compound	symmetry	system	theory	remark	result
Al(CH<sub>3</sub>)<sub>2</sub>Cl* → Al(CH<sub>3</sub>)<sub>2</sub>* + Cl* on a RhAl(110) slab (Al/Rh-terminated) with a preadsorbed Cl coverage of 5.9 nm⁻²	-	surface cell area 1.01 nm²	harmonic transition-state theory on optB88-vdW//rev-vdW-DF2	the same calculation in rev-vdW-DF2 missed its lab check on clean surfaces' barriers; only an estimate, as no saddle converged; may be too fast, as any rise to the separated fragments isn't counted	log10 of the reactive sticking probability at 300 °C, assuming no blocking by the layer -3.7
gas-phase abstraction NbH3Cp2 + NH2 → NbH2Cp2 + NH3	-	-	ωB97X-D3(BJ)	-	r(N–H) for the bond formed in the second product 1.01 Å; Mayer bond index for the N-H bond formed in the second product 1.00; Hirshfeld (stockholder) charge on the second product's N atom -0.33 e
beta-Si3N4	P63/m	Hf on Si's site next to a vacancy of N, in its lowest form at each charge	r²SCAN	not checked against measurements	relaxation volume at charge +1, Fermi level at the top of the valence band 5.3 Å³; relaxation volume of the defect with charge +1, electron chemical potential at the CBM 7.6 Å³; slope of defect formation energy vs. (001) biaxial tensile strain, charge state +1, Fermi level at VBM -123 meV/%; dE_f/dε for uniaxial stress ∥ [100] (ε > 0 in tension, q = +1, E<sub>F</sub> = E<sub>VBM</sub>, min. over orientations) -108 meV/%; strain coefficient of the formation energy (tension positive) for uniaxial loading along [100] with free lateral relaxation, most positive over orientations, charge +1, Fermi level at E<sub>V</sub> 33 meV/%
Ti-doped t-Hf<sub>0.75</sub>Zr<sub>0.25</sub>O<sub>2</sub> (P42/nmc, 6.25% Ti on cation sites)	-	zero pressure, one Hf<sub>23</sub>Zr<sub>7</sub>Ti<sub>2</sub>O<sub>64</sub> SQS	PBEsol	the same calculation in r2SCAN+rVV10 missed its lab check; the tetragonal cell is distorted, and is tetragonal only on average; the cell is held, and may deform if free; linear only in small fields	tr(ε^S)/3 (static, relative) 52.5; ε<sub>min</sub>^S (static, smallest principal value) 20.4; middle principal static relative permittivity at fixed strain 55.4; largest eigenvalue of the static dielectric tensor at fixed strain 81.9
amorphous In-Ga-O with In:Ga = 1:2	-	O atom (bonded to 4 In; 3.00 Å from the defect) at interstitial H (charge -1; as H on metal; nearest metals Ga at 1.8 Å, In at 2.1 Å, In at 2.4 Å, In at 3.3 Å and Ga at 3.5 Å)	r²SCAN	not checked against measurements; a learned potential made the glass; usually not the lowest form at this charge; includes a lasting rearrangement of the glass; without the cell's charged background, about 0.2 eV higher per unit of positive charge; with the core hole its sign may differ	O 1s BE shift (initial state only) vs. mean O BE of the defect-free film 0.22 eV; O 1s BE shift (initial state only, same atom, defective minus pristine) -0.14 eV
V_Si near the Si<sub>3</sub>N<sub>4</sub>/Si(111) interface	-	0.7 Å into the Si from interface 1, at a site bonded to 1 N + 3 Si	HSE06	one site in one model; a nearby site is lower; a lower state of another sort isn't counted; this method missed its lab check	effective correlation energy U for defect charge q = -1 0.51 eV
amorphous In-Ga-Zn oxide (In:Ga:Zn = 1:1:2)	-	In atom (with a share of the trapped electrons; neighbours O at 2.11, 2.12 and 2.39 Å; nearest metal Zn at 2.68 Å; 1.38 Å from the defect) at an O vacancy with one H 4.8 Å away (charge -1; as H on metal; the missing O was bonded to 1 In and 2 Zn; the metals nearest to the vacant site are In at 1.4 Å, Zn at 2.0 Å, Zn at 2.5 Å, Zn at 3.1 Å and Zn at 3.3 Å)	r²SCAN	a learned potential made the glass; metals trap two of the electrons, and in HSE06 such forms are almost never as stable as charge +1	change in s-orbital occupation in the atomic sphere relative to the same atom in the defect-free structure 0.20
reaction H2* → 2 H* on Si-terminated Mo3Si(110) precovered with 17.7 H per nm²	-	surface cell area 1.35 nm²	RPBE//rev-vdW-DF2	an adsorbed state may be short-lived; the layer rearranges into a higher form than its reference, and a lower one may exist; the search may have missed a lower arrangement of the layer	activation energy from the adsorbed reactant 0.57 eV
tetragonal SrTiO3	I4/mcm	Ag on Ti's site, net spin 1 μB at charge 0 and 2 μB at charge -1	HISS	one charge is never the lowest (negative U); depends on the cell's size; may include a distortion of the host itself; such values missed their lab check	reorganisation energy λ for q = 0, starting at the q = -1 equilibrium geometry 1.13 eV; dimensionless Huang–Rhys coupling constant S for the defect relaxing in charge state 0 from its charge -1 geometry 22; effective phonon frequency ħΩ for charge state 0 in the 0/-1 configuration coordinate diagram 44 meV; reorganisation energy λ for q = -1, starting at the q = 0 equilibrium geometry 1.29 eV; dimensionless Huang–Rhys coupling constant S for the defect relaxing in charge state -1 from its charge 0 geometry 24; effective phonon frequency ħΩ for charge state -1 in the 0/-1 configuration coordinate diagram 48 meV
Cl/Si<sub>0.5</sub>Ge<sub>0.5</sub>(100)-(2×1) at a coverage of one Cl on each dimer atom	-	etch step (*Ge)GeCl3 + Cl2(g) → *GeCl + GeCl4(g) (Cl2 breaking the last Ge-Ge back bond; once the site has reacted with 2 Cl2), initial-state bond distances at the Ge site: 2.17, 2.17 and 2.19 Å to Cl, 2.57 Å to another Ge, with the 2.57 Å bond breaking, surface cell of 1.22 nm²	r²SCAN+rVV10	includes the strain of a crowded layer; may include the relief of strain in an etched pit; one random arrangement of the alloy	dipole moment change Δμ<sub>z</sub> per cell (z pointing out of the surface, after minus before the step, any volatile product removed) 0.15 e Å
α-Al2O3	R-3c	interstitial Ni, neutral	r²SCAN + T-matrix	not checked against measurements	lowest resonant phonon-scattering frequency, sharp or broad, from the scattering phase shifts 2.2 THz
gas-phase proton-transfer reaction Si(CH<sub>3</sub>)<sub>4</sub> + HBr → SiBr(CH<sub>3</sub>)<sub>3</sub> + CH<sub>4</sub>	-	-	transition-state theory with Eckart tunneling on CCSD(T)//ωB97X-D3(BJ)	the same calculation in ωB97M-V missed its lab check on rates; its basis overbinds saddles with such heavy atoms, so the barrier is probably too low	log₁₀ of the rate coefficient in cm³ molecule⁻¹ s⁻¹ at 100 °C in the high-pressure limit -33.8; log₁₀ of the rate coefficient in cm³ molecule⁻¹ s⁻¹ at 200 °C in the high-pressure limit -29.3; log₁₀ of the rate coefficient in cm³ molecule⁻¹ s⁻¹ at 300 °C in the high-pressure limit -26.4; log₁₀ of the rate coefficient in cm³ molecule⁻¹ s⁻¹ at 400 °C in the high-pressure limit -24.3